DFT results

r²SCAN gives NaTaN2 (space group R-3m, no. 166) an enthalpy of formation of -1.12 eV atom⁻¹.
Measurements on (SF3)(BF4) (phase not stated) find a formation enthalpy of -2025 kJ/mol, or -2.332 eV/atom (298 K). r²SCAN+rVV10 gives trifluorosulfonium tetrafluoroborate ((SF3)(BF4)) (space group Pnma, no. 62) an enthalpy of formation of -2.39 eV atom⁻¹.
r²SCAN predicts that Ba16Ag8Sc7GaO32 (space group I4/mmm, no. 139) has an enthalpy of formation of -2.65 eV atom⁻¹.
HSE06+D3 predicts that TaSe7F48 (space group R-3) has an enthalpy of formation of -1.80 eV atom⁻¹.
r²SCAN predicts that Cu2SiTe3 (space group Cc, no. 9) has an enthalpy of formation of -0.11 eV atom⁻¹.
PBEsol gives Heusler LuCu2In (space group Fm-3m, no. 225) an enthalpy of formation of -0.32 eV atom⁻¹.
r²SCAN predicts that TiRuAs (space group Ima2) has an enthalpy of formation of -0.80 eV atom⁻¹.
r²SCAN gives LaPd5 (space group P6/mmm) an enthalpy of formation of -0.59 eV atom⁻¹.
r²SCAN predicts that Zr2GaC (space group P63/mmc, no. 194) has an enthalpy of formation of -0.83 eV atom⁻¹.
r²SCAN+rVV10 gives LiGe3Te4 (space group Cmmm, no. 65) an enthalpy of formation of -0.22 eV atom⁻¹.
r²SCAN predicts that La8Ge5Bi (space group I-4) has an enthalpy of formation of -0.99 eV atom⁻¹.
r²SCAN predicts that CoIr (space group P-6m2, no. 187) has an enthalpy of formation of 0.01 eV atom⁻¹.